Calculations on U2AsN2 in P-3m1, no. 164 with r²SCAN yield an average DOS within approximately ±0.4 eV of the Fermi level of 0.794 states/eV per atom, a spin polarisation in the vicinity of the Fermi level of 96.48 % and a largest local spin magnetic moment μ_spin of 1.306 μ_B. In experiments on it, the ordered moment is 1.3 μB (for U, 4.2 K).

With optB88-vdW, we obtain for Ag substituting for Au (site 1 of 2) in Sr4Au3Bi in I4/mmm (1 in 15) an average DOS within approximately ±0.4 eV of the Fermi level of 0.500 states/eV per atom.

Calculations on Bi substituting for Se (next to 1 Mo and 2 V) in MoVSe4 in Pmma (1 in 16) with LDA yield an average DOS within approximately ±0.4 eV of the Fermi level of 0.654 states/eV per atom, a spin polarisation in the vicinity of the Fermi level of -1.36 %, a M_tot per cell of 0.609 μ_B and a largest local spin magnetic moment μ_spin of 0.226 μ_B.

With vdW-DF, we obtain for Se substituting for B in Sc2TiRh5B2 in P4/mbm (1 in 8) an average DOS within approximately ±0.4 eV of the Fermi level of 0.370 states/eV per atom.

With r²SCAN, we obtain for silicon incorporated on the molybdenum sublattice in MoAl5 intermetallic in C2/c, no. 15 (1 in 6) an average DOS within approximately ±0.4 eV of the Fermi level of 0.329 states/eV per atom.

With vdW-DF-cx, we obtain for molybdenum incorporated on the chromium sublattice in chromium hafnium carbide (Cr2Hf2C3) in P-1, no. 2 (1 in 10) an average DOS within approximately ±0.4 eV of the Fermi level of 0.557 states/eV per atom.

With HISS, we obtain for iridium nickel antimonide (IrNi2Sb6) in P-31m, no. 162 an average DOS within approximately ±0.4 eV of the Fermi level of 0.217 states/eV per atom.

Calculations on Mo2GaC MAX phase in P63/mmc, no. 194 with vdW-DF3-opt2 yield an average DOS within approximately ±0.4 eV of the Fermi level of 0.597 states/eV per atom.

With TM, we obtain for neutral antisite niobium on the antimony sublattice in GeNb2SiSb2 in P-4m2, no. 115 (24-atom cell) an average DOS within approximately ±0.4 eV of the Fermi level of 0.333 states/eV per atom.

With r2SCAN+rVV10, we obtain for silicon incorporated on the copper sublattice in auricupride (AuCu3) (1 in 24) an average DOS within approximately ±0.4 eV of the Fermi level of 0.282 states/eV per atom.

With HSE, we obtain for a neutral missing tin atom (site 1 of 2) in Ir5In2Sn5 intermetallic in I4mm, no. 107 (36-atom cell) (remark: doubtful: the average over energy may be far from the value at the Fermi level itself, and can even change the other way) an average DOS within approximately ±0.4 eV of the Fermi level of 0.298 states/eV per atom.

Calculations on SrSiS3 in Pm-3m, no. 221 with r²SCAN yield an average DOS within approximately ±0.4 eV of the Fermi level of 0.373 states/eV per atom, a G_VRH of 43.47 GPa, a VRH-averaged elastic modulus E of 109.3 GPa, an elastic tensor component C11 of 123.9 GPa, an elastic tensor component C12 of 50.76 GPa and an elastic tensor component C44 of 48.80 GPa.

Calculations on Fe4Pd2Pt3 in Fmm2 with HSE yield an average DOS within approximately ±0.4 eV of the Fermi level of 0.335 states/eV per atom and a spin polarisation in the vicinity of the Fermi level of -34.36 %.

Calculations on Rh2AgSe4 in I41/amd with rev-vdW-DF2 yield an average DOS within approximately ±0.4 eV of the Fermi level of 0.503 states/eV per atom.

Calculations on neutral antisite palladium on the silicon sublattice in Pd4Ni2Ge2Si in Amm2, no. 38 (36-atom cell) with HSE yield an average DOS within approximately ±0.4 eV of the Fermi level of 0.292 states/eV per atom.

With r²SCAN, we obtain for antimony incorporated on the selenium sublattice (site 5 of 5) in Hf3TiSe5Te3 in P3m1, no. 156 (20% Sb) an average DOS within approximately ±0.4 eV of the Fermi level of 0.291 states/eV per atom.

Calculations on HfPd5Cu2 intermetallic in C2/m, no. 12 with LDA yield an average DOS within approximately ±0.4 eV of the Fermi level of 0.275 states/eV per atom.

With r2SCAN+SOC, we obtain for lanthanum zinc rhodium germanide (LaZnRhGe2) in I-4m2, no. 119 an average DOS within approximately ±0.4 eV of the Fermi level of 0.508 states/eV per atom.

With WC, we obtain for As substituting for Sn in HfPd9Sn2 in P4/mmm (1 in 4) an average DOS within approximately ±0.4 eV of the Fermi level of 0.326 states/eV per atom.

With HSE, we obtain for MoPt6Pd intermetallic in P4/mmm, no. 123 an average DOS within approximately ±0.4 eV of the Fermi level of 0.685 states/eV per atom.

Calculations on a neutral Al vacancy in Zn3Al in I4/mmm (32-atom cell) with r²SCAN yield an average DOS within approximately ±0.4 eV of the Fermi level of 0.310 states/eV per atom.

With HSEsol, we obtain for hafnium incorporated on the tantalum sublattice (site 1 of 2) in tantalum tungsten molybdenum carbide (Ta2WMoC4) in P3m1, no. 156 (1 in 8) an average DOS within approximately ±0.4 eV of the Fermi level of 0.364 states/eV per atom.

Calculations on Y substituting for Sr in Sr3Ni4Cu4 in I-42m (1 in 9) with r²SCAN (remark: doubtful: the average over energy may be far from the value at the Fermi level itself, and can even change the other way) yield an average DOS within approximately ±0.4 eV of the Fermi level of 0.429 states/eV per atom.

With HSE, we obtain for Mg7InCu2Ga2 intermetallic in I222, no. 23 (close pair) an average DOS within approximately ±0.4 eV of the Fermi level of 0.318 states/eV per atom.